We ran DFT-r2SCAN on the neutral V(O) defect (site 2 of 2) in tetragonal La2RuIrP2O2 in P-4m2 (32 atoms per supercell, pure elements as reference) and found that its formation energy is 5.85 eV.

When the neutral Pd(La) defect (18-fold site) in hexagonal LaPdNi3B in P6/mmm (36 atoms per supercell, pure elements as reference) is calculated with PET-MAD-S 1.6 (machine-learned potential), the formation energy is 1.64 eV.

We ran SOGGA on the neutral V(Pd) defect (site 2 of 5) in tetragonal HfMnPd14 in P4/mmm (32 atoms per supercell, pure elements as reference) (remark: doubtful: it includes the strain energy of another functional's geometry) and found that its formation energy is 1.52 eV.

We ran DFT-r2SCAN on the neutral Zn(Ge) defect (4-fold site) in tetragonal Ba2ZnGa4Ge3 in P-4m2 (30 atoms per supercell, pure elements as reference) and found that its formation energy is -0.14 eV.

We ran r²SCAN+D3(BJ) on the neutral V(Se) defect (site 4 of 4) in trigonal TaPt3S4Se4 in P3m1 (36 atoms per supercell, pure elements as reference) and found that its formation energy is 1.91 eV.

When the neutral V(Ru) defect (next to 6 Ru and 8 Ti) in tetragonal ScTi2Ru3 in P4/mmm (54 atoms per supercell, pure elements as reference) is calculated with DFT-PBEsol, the formation energy is 2.73 eV.

We ran SevenNet-0 (machine-learned potential) on a neutral K vacancy in K2BaTa3O9 in P-3m1 (30-atom cell, from the pure elements) and found that its formation energy is 1.17 eV.

When a neutral Co-on-P antisite in Ta4CoP in I422 (24-atom cell, from the pure elements) is calculated with MACE-MPA-0 (machine-learned potential), the formation energy is 1.88 eV.

When the neutral Si(i) defect in monoclinic Sc2FeSiSn in C2/m (30 atoms per supercell, pure elements as reference) is calculated with DFT-PBEsol, the formation energy is 1.02 eV.

We ran DFT-HSE06 on the neutral V(H) defect in tetragonal SrBeAsH in P4/nmm (32 atoms per supercell, pure elements as reference) (remark: doubtful: it includes the strain energy of another functional's geometry) and found that its formation energy is 1.58 eV.

When the neutral V(Li) defect in O3-LiMoO2 (28 atoms per supercell, pure elements as reference) is calculated with DFT-HSE06 (remark: doubtful: it includes the strain energy of another functional's geometry), the formation energy is 1.29 eV.

When the neutral V(Zr) defect (14-fold site) in hexagonal Zr6NiGa2 in P-62m (27 atoms per supercell, pure elements as reference) is calculated with DFT-r2SCAN, the formation energy is 2.88 eV.